Relaxed structures from a DFT study of an adatom of Al on free-standing monolayer SnSe (puckered)

They can include metastable forms and reference structures, such as a clean host or a free molecule. Learned potentials proposed many of the starting structures, and made any amorphous part.

A slab (AlSe50Sn50, charge +1), relaxed in HSE06:
101
Lattice="20.9809 0 0 0 22.5508 0 0 0 19" pbc="T T F"
Sn -0.001 0.032 7.183
Sn -0.001 18.002 7.216
Sn 8.397 0.038 7.323
Sn 12.582 0.039 7.324
Sn 4.214 0.097 7.316
Sn 16.764 0.098 7.317
Sn 8.397 4.534 7.329
Sn 12.582 4.534 7.329
Sn -0.001 4.589 7.322
Sn 4.215 4.564 7.298
Sn 16.765 4.564 7.298
Sn 0 9.05 7.301
Sn 8.404 9.039 7.321
Sn 12.577 9.039 7.322
Sn 4.21 9.051 7.311
Sn 16.77 9.05 7.311
Sn -0.001 13.525 7.29
Sn 4.209 13.541 7.307
Sn 16.771 13.54 7.308
Sn 8.398 13.57 7.333
Sn 12.582 13.569 7.334
Sn 4.199 18.069 7.326
Sn 8.394 18.103 7.338
Sn 12.587 18.103 7.339
Sn 16.78 18.07 7.327
Se 2.059 20.757 7.438
Se 18.921 20.757 7.439
Se 2.106 2.706 7.531
Se 6.29 2.657 7.532
Se 10.489 2.655 7.531
Se 14.689 2.657 7.532
Se 18.874 2.705 7.532
Se 2.107 7.178 7.509
Se 6.309 7.172 7.522
Se 10.49 7.153 7.53
Se 14.671 7.171 7.522
Se 18.873 7.177 7.509
Se 2.106 11.669 7.505
Se 6.315 11.685 7.526
Se 10.49 11.707 7.545
Se 14.664 11.684 7.527
Se 18.873 11.669 7.505
Se 2.111 16.179 7.5
Se 6.277 16.227 7.545
Se 10.49 16.234 7.543
Se 14.703 16.228 7.547
Se 18.868 16.179 7.501
Se 6.274 20.734 7.525
Se 10.49 20.708 7.54
Se 14.706 20.735 7.527
Se 0 0.585 9.892
Se -0.001 18.42 9.885
Se 4.168 0.419 9.992
Se 8.386 0.407 9.998
Se 12.592 0.407 9.999
Se 16.812 0.419 9.994
Se 4.199 4.932 9.972
Se 8.39 4.906 9.999
Se 12.589 4.906 9.999
Se 16.78 4.933 9.972
Se 0 4.95 9.988
Se 0 9.42 9.97
Se 4.207 9.428 9.98
Se 8.4 9.421 9.993
Se 12.579 9.42 9.993
Se 16.773 9.427 9.98
Se -0.001 13.91 9.961
Se 4.197 13.926 9.978
Se 16.783 13.925 9.979
Se 8.39 13.969 10.005
Se 12.59 13.968 10.005
Se 4.152 18.507 10.016
Se 8.372 18.479 10.008
Se 12.607 18.48 10.009
Se 16.828 18.508 10.018
Sn 2.102 20.268 10.052
Sn 18.878 20.268 10.052
Sn 6.305 2.287 10.201
Sn 10.489 2.289 10.197
Sn 14.673 2.287 10.201
Sn 2.213 2.429 10.194
Sn 18.768 2.429 10.195
Sn 2.101 6.83 10.18
Sn 6.317 6.804 10.189
Sn 10.49 6.782 10.2
Sn 14.664 6.804 10.189
Sn 18.88 6.829 10.18
Sn 2.103 11.295 10.176
Sn 6.301 11.299 10.194
Sn 10.49 11.291 10.21
Sn 14.679 11.297 10.195
Sn 18.876 11.294 10.176
Sn 2.09 15.774 10.171
Sn 6.295 15.801 10.206
Sn 10.49 15.848 10.208
Sn 14.685 15.8 10.209
Sn 18.889 15.773 10.171
Sn 10.49 20.336 10.21
Sn 6.318 20.391 10.193
Sn 14.662 20.392 10.195
Al -0.001 21.498 11.817

A slab (AlSe50Sn50, charge +1), relaxed in HSE06:
101
Lattice="20.9809 0 0 0 22.5508 0 0 0 19" pbc="T T F"
Sn 16.817 0.068 7.29
Sn 20.949 0.069 7.29
Sn 4.207 4.547 7.339
Sn 8.393 4.542 7.35
Sn 12.578 4.547 7.34
Sn 0.032 4.618 7.274
Sn 16.753 4.618 7.274
Sn 0.014 9.087 7.315
Sn 4.222 9.071 7.339
Sn 12.563 9.071 7.339
Sn 16.771 9.087 7.315
Sn 0.012 13.553 7.332
Sn 16.773 13.553 7.332
Sn 0.015 18.031 7.321
Sn 16.77 18.031 7.321
Sn 8.393 0.036 7.361
Sn 4.187 0.064 7.356
Sn 12.598 0.064 7.357
Se 18.883 2.768 7.437
Sn 8.393 9.047 7.361
Sn 4.216 13.57 7.361
Sn 8.392 13.588 7.379
Sn 12.569 13.57 7.362
Sn 4.2 18.105 7.371
Sn 8.392 18.108 7.381
Sn 12.585 18.105 7.371
Se 18.883 20.726 7.428
Se 2.119 7.207 7.525
Se 14.666 7.208 7.526
Se 18.883 7.211 7.498
Se 2.119 11.692 7.546
Se 14.666 11.692 7.546
Se 18.883 11.689 7.533
Se 18.883 16.183 7.538
Se 2.057 20.759 7.548
Se 14.728 20.758 7.548
Se 2.085 2.689 7.57
Se 6.293 2.668 7.562
Se 10.492 2.668 7.562
Se 14.7 2.689 7.57
Se 6.298 7.171 7.557
Se 10.487 7.171 7.558
Se 6.312 11.703 7.58
Se 10.473 11.703 7.58
Se 2.105 16.202 7.571
Se 6.286 16.239 7.589
Se 10.498 16.238 7.589
Se 14.68 16.202 7.572
Se 6.278 20.73 7.581
Se 10.507 20.73 7.581
Se 4.163 0.45 10.03
Se 8.393 0.425 10.031
Se 12.622 0.449 10.031
Se 16.886 0.515 9.979
Se 20.88 0.516 9.979
Se 4.18 4.927 10.012
Se 8.393 4.921 10.023
Se 12.605 4.927 10.012
Se 16.793 4.975 9.952
Se 20.972 4.974 9.952
Se 0.004 9.439 9.988
Se 4.202 9.434 10.014
Se 8.392 9.415 10.035
Se 12.583 9.434 10.014
Se 16.781 9.439 9.988
Se 0.005 13.926 10.004
Se 4.202 13.948 10.034
Se 12.583 13.948 10.034
Se 16.78 13.926 10.004
Se 8.392 13.981 10.049
Se 4.156 18.512 10.038
Se 12.629 18.511 10.038
Se 16.804 18.453 10.009
Se 20.962 18.453 10.009
Sn 18.883 20.163 10.022
Sn 18.883 2.653 10.106
Se 8.392 18.485 10.05
Sn 6.301 2.3 10.231
Sn 10.484 2.3 10.231
Sn 2.133 2.39 10.238
Sn 14.651 2.39 10.238
Sn 6.307 6.801 10.223
Sn 10.478 6.8 10.223
Sn 2.125 6.851 10.189
Sn 14.66 6.851 10.189
Sn 18.883 6.888 10.165
Sn 2.106 11.313 10.213
Sn 6.302 11.299 10.244
Sn 10.483 11.299 10.244
Sn 14.679 11.314 10.214
Sn 18.883 11.314 10.201
Sn 2.108 15.787 10.236
Sn 14.677 15.787 10.236
Sn 18.883 15.782 10.209
Sn 2.094 20.4 10.211
Sn 6.289 20.356 10.249
Sn 10.496 20.356 10.249
Sn 14.691 20.399 10.212
Sn 6.297 15.843 10.254
Sn 10.488 15.843 10.254
Al 18.882 22.478 11.726

A slab (AlSe50Sn50, net moment 1 μB), relaxed in HSE06:
101
Lattice="20.9809 0 0 0 22.5508 0 0 0 19" pbc="T T F"
Sn 16.806 0.041 7.302
Sn 20.956 0.044 7.309
Sn 0.036 4.594 7.328
Sn 16.742 4.59 7.317
Sn 0.025 9.07 7.343
Sn 16.755 9.065 7.331
Sn 0.027 13.537 7.347
Sn 16.757 13.534 7.336
Sn 0.032 18.016 7.331
Sn 16.757 18.011 7.323
Sn 4.19 0.068 7.412
Sn 8.372 0.052 7.42
Sn 12.571 0.057 7.396
Sn 4.203 4.548 7.406
Sn 8.373 4.546 7.421
Sn 12.549 4.539 7.386
Sn 8.369 9.045 7.415
Sn 4.233 9.066 7.394
Sn 12.522 9.058 7.375
Sn 4.233 13.568 7.396
Sn 8.367 13.596 7.42
Sn 12.528 13.558 7.375
Sn 4.207 18.11 7.407
Sn 8.373 18.115 7.419
Sn 12.55 18.099 7.389
Se 18.877 20.706 7.419
Se 18.875 2.737 7.464
Se 2.116 7.174 7.546
Se 14.647 7.186 7.524
Se 18.876 7.197 7.502
Se 2.127 11.66 7.547
Se 14.643 11.672 7.529
Se 18.877 11.675 7.513
Se 14.659 16.187 7.549
Se 18.881 16.162 7.51
Se 2.061 20.721 7.548
Se 14.709 20.732 7.537
Se 6.278 2.632 7.599
Se 10.479 2.635 7.59
Se 2.078 2.656 7.6
Se 14.685 2.667 7.575
Se 6.292 7.12 7.594
Se 10.465 7.127 7.583
Se 6.305 11.655 7.6
Se 10.452 11.669 7.588
Se 2.112 16.173 7.563
Se 6.284 16.203 7.597
Se 10.474 16.207 7.587
Se 6.271 20.704 7.604
Se 10.486 20.708 7.593
Se 16.865 0.444 9.993
Se 20.868 0.45 9.996
Se 16.788 4.941 9.992
Se 20.943 4.941 10.001
Se 12.585 9.406 10.046
Se 16.77 9.416 10
Se 20.964 9.419 10.011
Se 12.581 13.925 10.044
Se 16.768 13.895 10.004
Se 20.972 13.894 10.014
Se 16.799 18.413 10.007
Se 20.945 18.411 10.015
Sn 18.868 20.149 10.012
Se 4.135 0.42 10.084
Se 8.386 0.409 10.088
Se 12.631 0.412 10.067
Sn 18.844 2.647 10.13
Se 4.154 4.905 10.074
Se 8.388 4.894 10.091
Se 12.611 4.896 10.056
Se 4.184 9.41 10.064
Se 8.388 9.401 10.083
Se 4.187 13.93 10.064
Se 8.388 13.963 10.087
Se 4.143 18.485 10.07
Se 8.387 18.465 10.086
Se 12.624 18.475 10.052
Sn 14.671 2.388 10.239
Sn 2.085 6.846 10.207
Sn 10.494 6.779 10.246
Sn 14.658 6.87 10.185
Sn 18.859 6.904 10.168
Sn 2.076 11.311 10.212
Sn 10.488 11.288 10.249
Sn 14.682 11.328 10.195
Sn 18.861 11.332 10.181
Sn 2.082 15.78 10.227
Sn 14.673 15.793 10.21
Sn 18.866 15.789 10.18
Sn 2.059 20.389 10.211
Sn 14.699 20.402 10.199
Sn 6.278 2.273 10.263
Sn 10.5 2.279 10.253
Sn 2.075 2.363 10.263
Sn 6.284 6.769 10.258
Sn 6.288 11.277 10.263
Sn 6.285 15.826 10.26
Sn 10.496 15.834 10.25
Sn 6.272 20.33 10.268
Sn 10.509 20.336 10.256
Al 18.864 22.442 11.698

A slab (AlSe50Sn50, net moment 1 μB), relaxed in HSE06:
101
Lattice="20.9809 0 0 0 22.5508 0 0 0 19" pbc="T T F"
Sn -0.001 0.032 7.173
Sn 8.384 4.517 7.331
Sn 12.574 4.521 7.323
Sn 4.225 4.56 7.291
Sn 16.735 4.585 7.264
Sn 20.972 4.598 7.309
Sn 0.002 9.063 7.267
Sn 4.223 9.067 7.285
Sn 8.419 9.058 7.29
Sn 12.551 9.063 7.28
Sn 16.754 9.056 7.271
Sn 0.002 13.54 7.284
Sn 4.224 13.558 7.291
Sn 8.408 13.589 7.307
Sn 12.588 13.572 7.301
Sn 16.77 13.551 7.279
Sn 0.021 18.001 7.288
Sn 8.399 18.091 7.346
Sn 4.145 0.042 7.417
Sn 8.354 0.017 7.382
Sn 12.584 0.038 7.355
Sn 16.8 0.089 7.355
Sn 4.222 18.05 7.387
Sn 12.598 18.121 7.355
Sn 16.797 18.082 7.351
Se 10.48 2.638 7.533
Se 14.689 2.643 7.523
Se 2.112 2.728 7.533
Se 18.847 2.753 7.514
Se 10.484 7.148 7.488
Se 2.113 7.197 7.471
Se 6.318 7.187 7.485
Se 14.655 7.185 7.471
Se 18.874 7.193 7.457
Se 2.112 11.681 7.464
Se 6.322 11.689 7.473
Se 10.511 11.691 7.48
Se 14.671 11.683 7.465
Se 18.871 11.675 7.459
Se 2.117 16.152 7.489
Se 6.313 16.181 7.491
Se 10.508 16.241 7.518
Se 14.709 16.234 7.525
Se 18.871 16.175 7.498
Se 14.721 20.741 7.538
Se 18.958 20.742 7.482
Se 6.279 2.642 7.554
Se 1.99 20.746 7.621
Se 6.237 20.708 7.594
Se 10.481 20.706 7.559
Se 20.943 0.694 9.841
Se 16.76 4.976 9.93
Se 0.001 9.433 9.934
Se 4.214 9.447 9.948
Se 12.573 9.436 9.943
Se 16.77 9.432 9.936
Se 16.769 13.903 9.948
Se 8.376 0.407 10.042
Se 12.594 0.41 10.022
Se 16.835 0.432 10.018
Se 8.391 4.925 9.99
Se 12.586 4.919 9.98
Se 4.205 4.964 9.956
Se 20.975 4.989 9.968
Se 8.405 9.44 9.955
Se 4.21 13.913 9.96
Se 8.415 13.943 9.962
Se 20.975 13.888 9.953
Se 12.607 13.956 9.97
Se 20.972 18.284 9.978
Se 8.384 18.439 10.019
Se 12.623 18.484 10.021
Se 16.856 18.504 10.032
Se 4.137 0.443 10.072
Sn 6.323 6.832 10.15
Sn 14.649 6.836 10.138
Sn 2.104 6.86 10.139
Sn 18.862 6.861 10.129
Sn 2.104 11.311 10.131
Sn 6.314 11.329 10.14
Sn 10.48 11.332 10.149
Sn 14.67 11.304 10.134
Sn 18.874 11.306 10.126
Se 4.216 18.318 10.059
Sn 18.997 20.235 10.098
Sn 6.277 2.282 10.225
Sn 10.474 2.281 10.201
Sn 14.696 2.285 10.192
Sn 2.187 2.476 10.203
Sn 18.777 2.482 10.19
Sn 10.492 6.798 10.158
Sn 2.107 15.769 10.157
Sn 10.481 15.808 10.179
Sn 14.7 15.805 10.18
Sn 18.885 15.753 10.163
Sn 6.246 15.869 10.17
Sn 6.247 20.255 10.249
Sn 10.489 20.32 10.221
Sn 14.704 20.383 10.203
Sn 1.932 20.27 10.272
Al 20.824 21.703 11.827

A slab (AlSe50Sn50, charge -1), relaxed in HSE06:
101
Lattice="20.9809 0 0 0 22.5508 0 0 0 19" pbc="T T F"
Sn 0.001 9.071 7.139
Sn 4.229 9.056 7.123
Sn 8.431 9.06 7.095
Sn 12.551 9.06 7.095
Sn 16.753 9.056 7.123
Sn 8.402 13.561 7.125
Sn 12.581 13.561 7.125
Sn 0.001 0.014 7.188
Sn 8.39 4.475 7.22
Sn 12.592 4.475 7.22
Sn 0.001 4.585 7.237
Sn 4.241 4.56 7.191
Sn 16.741 4.559 7.191
Se 10.491 11.631 7.236
Sn 0.001 13.583 7.215
Sn 4.213 13.585 7.18
Sn 16.77 13.585 7.18
Se 2.104 7.197 7.325
Se 6.315 7.175 7.309
Se 10.491 7.15 7.299
Se 14.667 7.175 7.309
Se 18.878 7.197 7.325
Se 2.109 11.7 7.326
Se 6.29 11.695 7.282
Se 14.692 11.695 7.282
Se 18.873 11.7 7.326
Sn 8.398 18.104 7.283
Sn 12.585 18.104 7.283
Sn 8.341 0.009 7.367
Sn 12.641 0.009 7.367
Se 6.332 16.179 7.376
Se 10.491 16.246 7.387
Se 14.651 16.179 7.376
Sn 0.001 18.04 7.432
Sn 4.225 18.06 7.379
Sn 16.757 18.06 7.379
Sn 4.095 0.014 7.47
Sn 16.888 0.014 7.47
Se 6.281 2.62 7.483
Se 10.491 2.597 7.457
Se 14.701 2.62 7.483
Se 2.132 2.751 7.498
Se 18.85 2.75 7.498
Se 2.101 16.171 7.481
Se 18.882 16.171 7.481
Se 10.491 20.713 7.516
Se 6.213 20.708 7.597
Se 14.769 20.708 7.597
Se 1.939 20.727 7.761
Se 19.043 20.727 7.762
Se 8.406 9.443 9.747
Se 12.577 9.443 9.747
Se 0.001 0.852 9.808
Se 4.234 5.02 9.84
Se 16.749 5.02 9.84
Se 0.001 9.448 9.801
Se 4.221 9.443 9.779
Se 16.762 9.443 9.779
Se 8.427 13.855 9.773
Se 12.556 13.855 9.773
Se 8.409 4.963 9.853
Se 12.574 4.963 9.853
Se 0.001 5.051 9.878
Sn 10.491 11.395 9.92
Se 0.001 13.847 9.889
Se 4.244 13.887 9.853
Se 16.738 13.887 9.853
Se 8.385 0.418 10.016
Se 12.598 0.418 10.016
Sn 10.491 6.845 9.977
Sn 2.128 6.906 9.999
Sn 6.354 6.887 9.981
Sn 14.628 6.887 9.981
Sn 18.855 6.906 9.999
Sn 2.115 11.319 9.984
Sn 6.337 11.322 9.95
Sn 14.646 11.322 9.95
Sn 18.868 11.319 9.984
Sn 10.491 15.695 10.034
Se 4.307 18.207 10.034
Se 16.676 18.206 10.035
Se 8.405 18.418 9.962
Se 12.578 18.418 9.962
Se 4.149 0.51 10.094
Se 16.833 0.511 10.095
Sn 10.491 2.282 10.135
Sn 2.14 15.706 10.128
Sn 18.843 15.706 10.128
Sn 6.248 15.895 10.059
Sn 14.735 15.895 10.059
Sn 6.285 2.311 10.165
Sn 14.697 2.311 10.165
Sn 2.207 2.569 10.183
Sn 18.775 2.569 10.183
Se 0.001 18.109 10.161
Sn 6.243 20.186 10.24
Sn 14.74 20.186 10.24
Sn 10.491 20.308 10.166
Sn 1.667 20.256 10.41
Sn 19.316 20.255 10.411
Al 0.002 22.023 11.905

A slab (AlSe50Sn50, charge -1), relaxed in HSE06:
101
Lattice="20.9809 0 0 0 22.5508 0 0 0 19" pbc="T T F"
Sn 0 9.069 7.145
Sn 4.229 9.054 7.131
Sn 8.431 9.06 7.105
Sn 12.548 9.06 7.104
Sn 16.75 9.054 7.129
Sn 8.4 13.56 7.125
Sn 12.581 13.56 7.126
Sn 0 0.019 7.184
Sn 8.39 4.479 7.226
Sn 12.589 4.479 7.225
Sn -0.001 4.588 7.244
Sn 4.242 4.563 7.199
Sn 16.737 4.564 7.197
Se 10.491 11.632 7.241
Sn 0 13.577 7.212
Sn 4.212 13.579 7.177
Sn 16.768 13.579 7.176
Se 10.489 7.149 7.311
Se 2.104 7.196 7.334
Se 6.315 7.175 7.32
Se 14.664 7.176 7.319
Se 18.876 7.196 7.333
Se 2.108 11.694 7.331
Se 6.29 11.691 7.287
Se 14.69 11.691 7.286
Se 18.873 11.694 7.33
Sn 8.396 18.101 7.274
Sn 12.585 18.102 7.274
Sn 8.34 0.009 7.361
Sn 12.639 0.009 7.36
Se 6.329 16.176 7.369
Se 10.49 16.243 7.381
Se 14.653 16.177 7.368
Sn 0 18.037 7.424
Sn 4.223 18.056 7.37
Sn 16.758 18.058 7.368
Sn 4.093 0.016 7.465
Sn 16.886 0.017 7.463
Se 6.281 2.623 7.486
Se 10.489 2.6 7.461
Se 14.698 2.623 7.485
Se 2.131 2.753 7.5
Se 18.847 2.754 7.499
Se 2.099 16.167 7.476
Se 18.881 16.168 7.475
Se 10.49 20.712 7.508
Se 6.211 20.708 7.586
Se 14.768 20.708 7.585
Se 19.042 20.73 7.75
Se 1.937 20.731 7.753
Se 20.978 0.849 9.807
Se 4.232 5.019 9.849
Se 16.747 5.019 9.848
Se -0.001 9.448 9.808
Se 4.22 9.444 9.786
Se 8.405 9.447 9.756
Se 12.575 9.446 9.755
Se 16.76 9.444 9.785
Se 4.242 13.888 9.848
Se 8.425 13.86 9.772
Se 12.557 13.862 9.773
Se 16.738 13.888 9.847
Se -0.001 5.048 9.887
Se 8.407 4.96 9.861
Se 12.572 4.96 9.86
Sn 10.49 11.399 9.925
Se -0.001 13.847 9.885
Se 8.383 0.411 10.012
Se 12.596 0.411 10.011
Sn 10.49 6.842 9.989
Sn 2.126 6.904 10.008
Sn 6.353 6.884 9.991
Sn 14.626 6.885 9.99
Sn 18.852 6.904 10.007
Sn 2.113 11.319 9.99
Sn 6.335 11.325 9.956
Sn 14.645 11.324 9.956
Sn 18.866 11.319 9.989
Sn 10.49 15.702 10.03
Se 4.303 18.205 10.024
Se 16.681 18.21 10.023
Se 8.402 18.416 9.951
Se 12.579 18.416 9.95
Se 4.148 0.505 10.092
Se 16.832 0.505 10.089
Sn 10.49 2.275 10.136
Sn 2.137 15.708 10.124
Sn 18.843 15.708 10.124
Sn 6.243 15.898 10.053
Sn 14.737 15.898 10.052
Sn 6.285 2.305 10.167
Sn 14.695 2.305 10.165
Sn 2.205 2.563 10.184
Sn 18.773 2.564 10.184
Se -0.002 18.108 10.153
Sn 6.241 20.186 10.229
Sn 14.74 20.188 10.227
Sn 10.491 20.305 10.157
Sn 1.666 20.255 10.402
Sn 19.315 20.256 10.397
Al 20.977 22.009 11.896

A slab (AlSe50Sn50, charge -1), relaxed in HSE06:
101
Lattice="20.9809 0 0 0 22.5508 0 0 0 19" pbc="T T F"
Sn 16.691 0.282 7.339
Se 18.727 21.037 7.303
Sn 20.976 0.06 7.498
Sn 12.559 0.097 7.635
Sn 16.766 4.598 7.634
Sn 16.764 17.945 7.624
Sn 8.327 0.033 7.749
Se 18.926 2.758 7.748
Sn 0.036 4.615 7.69
Sn 12.507 4.65 7.719
Sn 12.578 18.112 7.727
Sn 4.181 4.567 7.79
Sn 8.319 4.585 7.764
Sn 12.567 8.991 7.776
Sn 0.017 9.143 7.837
Sn 8.336 9.13 7.842
Sn 16.793 9.096 7.79
Sn 12.594 13.536 7.82
Sn 8.386 18.079 7.835
Se 14.669 20.836 7.755
Sn 4.065 22.474 7.84
Se 6.24 2.666 7.95
Se 10.411 2.744 7.893
Se 14.666 2.765 7.877
Se 10.541 7.089 7.949
Se 14.725 7.183 7.916
Se 18.914 7.244 7.937
Sn 4.188 9.17 7.879
Sn 8.44 13.456 7.86
Sn 16.784 13.571 7.859
Se 14.647 16.166 7.934
Sn 4.186 17.914 7.922
Se 10.475 20.744 7.91
Se 2.1 2.708 7.953
Se 2.112 7.266 7.997
Se 6.233 7.257 8.018
Se 14.687 11.677 8.003
Sn 4.141 13.687 7.953
Sn 20.975 13.665 7.963
Se 10.51 16.239 7.992
Se 6.251 20.697 8.011
Se 6.485 11.514 8.062
Se 10.557 11.623 8.052
Se 18.891 11.723 8.061
Se 2.07 11.77 8.118
Se 6.365 16.147 8.101
Se 18.83 16.137 8.108
Se 1.988 20.602 8.094
Se 2.321 15.899 8.291
Sn 20.791 18.186 8.337
Sn 19.009 20.037 9.79
Se 16.856 0.511 10.045
Se 20.847 0.433 10.181
Se 16.76 18.572 10.223
Se 12.585 0.507 10.298
Se 16.826 4.919 10.311
Se 8.382 0.442 10.401
Sn 18.863 2.457 10.446
Se 8.331 4.942 10.434
Se 12.646 4.855 10.389
Se -0.001 4.955 10.367
Se 12.659 18.571 10.365
Sn 14.737 20.506 10.424
Se 4.135 0.425 10.478
Sn 10.469 2.345 10.545
Sn 14.641 2.427 10.53
Se 4.158 4.92 10.46
Se 8.551 9.234 10.51
Se 12.648 9.325 10.453
Se 16.785 9.417 10.461
Se 20.969 9.451 10.513
Se 8.542 13.914 10.523
Se 16.718 13.903 10.526
Se 12.619 13.98 10.476
Se 8.443 18.514 10.485
Sn 2.028 2.288 10.602
Sn 6.25 2.288 10.607
Sn 2.09 6.826 10.64
Sn 14.676 6.751 10.572
Sn 18.881 6.819 10.586
Sn 10.416 6.853 10.61
Se 4.169 9.484 10.556
Se 4.522 13.627 10.608
Se 20.893 13.971 10.648
Sn 14.677 15.843 10.611
Se 4.283 18.435 10.568
Sn 10.531 20.405 10.58
Sn 6.264 6.813 10.666
Sn 10.531 11.15 10.706
Sn 14.687 11.266 10.659
Sn 18.862 11.317 10.711
Sn 6.275 11.379 10.728
Sn 10.547 15.865 10.653
Sn 6.328 20.354 10.678
Sn 2.082 11.336 10.763
Sn 6.402 15.674 10.757
Sn 18.8 15.81 10.78
Sn 2.13 20.153 10.785
Sn 2.108 15.781 10.965
Se 0.411 17.936 10.989
Al 18.724 22.085 11.697

A slab (AlSe50Sn50, charge -2, net moment 1 μB), relaxed in HSE06:
101
Lattice="20.9809 0 0 0 22.5508 0 0 0 19" pbc="T T F"
Se 18.738 21.04 7.307
Sn 16.694 0.277 7.362
Sn 0.01 0.07 7.526
Sn 12.535 0.096 7.676
Sn 0.048 4.622 7.729
Sn 16.76 4.605 7.667
Sn 16.77 17.939 7.658
Sn 8.29 0.043 7.802
Se 18.923 2.762 7.761
Sn 4.185 4.598 7.847
Sn 8.283 4.6 7.821
Sn 12.477 4.647 7.75
Sn 12.531 9.002 7.818
Sn 16.779 9.091 7.827
Sn 12.544 18.116 7.763
Se 14.658 20.835 7.763
Se 10.381 2.733 7.911
Se 14.659 2.767 7.877
Se 14.698 7.184 7.923
Se 18.914 7.25 7.95
Sn 0.031 9.158 7.888
Sn 4.177 9.187 7.948
Sn 8.321 9.15 7.902
Sn 8.404 13.494 7.939
Sn 12.571 13.539 7.873
Sn 16.778 13.577 7.889
Se 14.633 16.178 7.946
Sn 8.36 18.092 7.904
Se 10.454 20.735 7.936
Sn 4.079 22.504 7.88
Se 6.219 2.645 7.985
Se 2.104 2.704 7.984
Se 10.523 7.078 7.971
Se 2.107 7.257 8.036
Se 14.673 11.678 8.023
Sn 4.15 13.7 8.027
Sn 20.968 13.658 8.022
Se 10.491 16.227 8.033
Sn 4.169 17.946 8.005
Se 6.236 20.669 8.05
Se 6.221 7.248 8.063
Se 6.476 11.506 8.12
Se 10.531 11.628 8.083
Se 18.873 11.716 8.081
Se 18.824 16.115 8.131
Se 1.998 20.592 8.1
Se 2.072 11.756 8.161
Se 6.349 16.134 8.161
Se 2.316 15.888 8.341
Sn 20.809 18.182 8.361
Sn 19.033 20.045 9.788
Se 16.842 0.494 10.063
Se 20.828 0.427 10.203
Se 12.583 0.501 10.334
Se 16.812 4.909 10.339
Se 16.769 18.563 10.25
Se 12.64 4.833 10.418
Se 20.958 4.943 10.402
Se 12.655 18.561 10.401
Sn 14.739 20.517 10.43
Se 4.117 0.42 10.521
Se 8.367 0.44 10.451
Sn 14.633 2.463 10.532
Sn 18.823 2.473 10.456
Se 4.139 4.923 10.515
Se 8.328 4.94 10.487
Se 12.643 9.309 10.493
Se 16.761 9.391 10.495
Se 12.631 13.972 10.524
Se 8.44 18.519 10.548
Sn 2 2.286 10.625
Sn 6.234 2.285 10.642
Sn 10.468 2.351 10.56
Sn 14.653 6.779 10.578
Sn 18.858 6.843 10.596
Sn 10.422 6.878 10.633
Se 8.562 9.234 10.565
Se 20.943 9.442 10.562
Se 4.153 9.485 10.623
Se 8.543 13.922 10.601
Se 16.694 13.885 10.557
Sn 14.687 15.892 10.621
Se 4.24 18.458 10.645
Sn 10.543 20.417 10.603
Sn 2.051 6.824 10.678
Sn 6.255 6.806 10.705
Sn 10.552 11.173 10.733
Sn 14.679 11.303 10.676
Sn 18.816 11.329 10.731
Se 4.52 13.623 10.682
Se 20.858 13.955 10.699
Sn 10.57 15.875 10.692
Sn 6.31 20.354 10.716
Sn 2.049 11.336 10.802
Sn 6.267 11.375 10.782
Sn 6.4 15.679 10.814
Sn 18.756 15.826 10.801
Sn 2.055 20.171 10.79
Sn 2.072 15.764 11.007
Se 0.371 17.906 11.022
Al 18.699 22.068 11.693

A slab (AlSe50Sn50, charge -2, net moment 1 μB), relaxed in HSE06:
101
Lattice="20.9809 0 0 0 22.5508 0 0 0 19" pbc="T T F"
Se 2.151 2.648 7.16
Sn 4.152 4.443 7.197
Sn 0.106 4.454 7.237
Sn 4.214 9.027 7.209
Sn 0.014 9.053 7.226
Sn 8.378 9.059 7.209
Sn 12.547 9.069 7.205
Sn 16.784 9.078 7.228
Sn 8.399 13.576 7.247
Sn 0.039 0.048 7.253
Sn 8.357 4.45 7.326
Sn 12.591 4.498 7.321
Sn 16.754 4.553 7.254
Se 10.494 11.661 7.341
Sn 4.198 13.629 7.322
Sn 12.578 13.589 7.258
Sn 16.782 13.626 7.342
Se 2.104 7.171 7.387
Se 6.303 7.179 7.399
Se 10.465 7.167 7.387
Se 14.678 7.204 7.39
Se 18.882 7.22 7.393
Se 2.107 11.746 7.447
Se 6.273 11.735 7.39
Se 14.698 11.732 7.402
Sn 0.009 13.637 7.372
Sn 12.595 18.134 7.443
Sn 8.4 18.157 7.428
Sn 8.315 0.007 7.503
Sn 12.66 0.002 7.509
Se 18.891 11.746 7.453
Se 6.335 16.222 7.519
Se 14.676 16.219 7.53
Se 10.499 16.271 7.518
Sn 4.234 18.105 7.545
Sn 16.943 0.025 7.625
Se 6.276 2.558 7.591
Se 10.499 2.624 7.562
Se 14.692 2.644 7.587
Se 18.832 2.719 7.551
Sn 16.776 18.105 7.575
Sn 3.997 0.183 7.652
Se 18.896 16.216 7.668
Se 2.081 16.26 7.663
Sn 20.949 18.145 7.669
Se 6.219 20.743 7.733
Se 10.512 20.716 7.666
Se 14.776 20.708 7.761
Se 1.975 20.763 7.878
Se 19.07 20.832 8.089
Se 0.058 1.013 9.797
Se 4.182 4.908 9.876
Se 8.376 4.946 9.949
Se 0.026 4.973 9.897
Se 12.567 5.015 9.948
Se 16.771 5.025 9.895
Se 0.012 9.443 9.887
Se 4.209 9.436 9.863
Se 12.576 9.439 9.851
Se 8.389 9.46 9.854
Se 16.774 9.463 9.882
Se 8.428 13.852 9.894
Se 12.554 13.859 9.902
Sn 10.471 11.402 10.022
Se 0.016 13.891 10.047
Se 4.236 13.924 9.991
Se 16.76 13.909 10.012
Se 12.603 0.456 10.147
Sn 2.131 6.778 10.065
Sn 6.221 6.786 10.067
Sn 18.953 6.845 10.058
Sn 10.446 6.86 10.059
Sn 14.648 6.91 10.056
Sn 2.117 11.302 10.092
Sn 6.311 11.317 10.053
Sn 14.653 11.326 10.061
Sn 18.888 11.314 10.099
Se 8.438 18.431 10.101
Se 12.582 18.424 10.125
Se 8.39 0.457 10.151
Se 16.824 0.574 10.239
Sn 10.488 2.315 10.239
Sn 10.496 15.704 10.153
Sn 6.263 15.894 10.192
Sn 14.744 15.912 10.211
Se 4.358 18.226 10.209
Se 16.655 18.196 10.226
Se 4.214 0.376 10.321
Sn 6.243 2.333 10.277
Sn 14.695 2.364 10.27
Sn 18.79 2.622 10.253
Sn 2.135 15.764 10.297
Sn 18.861 15.751 10.306
Sn 10.505 20.325 10.31
Se 0.02 18.241 10.382
Sn 6.295 20.237 10.371
Sn 14.738 20.194 10.397
Sn 1.916 20.258 10.524
Sn 19.273 20.399 10.804
Sn 2.109 1.785 11.409
Al 0.312 22.163 11.84
